Simulation summary

1. Ge4TeSe3, sheet: vdW-DF-cx ionization potential (IP) 4.5 eV